Computed values

According to DD-r2SCAN, substitutional P on the O site in baddeleyite-type HfO<sub>2</sub> (O sublattice position coordinated by 4 Hf atoms, mean separation 2.20 Å, total spin magnetization 0 μB (charge state +5), 1 μB (charge state +4), metastable state of the +5 defect) (remark: it has rearranged away from the named sites; one charge is never the lowest (negative U); an unsure charge correction; the carrier moves to other atoms on the way, and a lower barrier may exist; one vibration describes it poorly; such barriers missed their lab check, and real ones can be far lower) has a classical barrier to electron trapping by the defect in charge state +5, from configuration-coordinate curves of 1.67 eV and an electron capture barrier from Marcus theory (initial charge state +5) of 0.30 eV.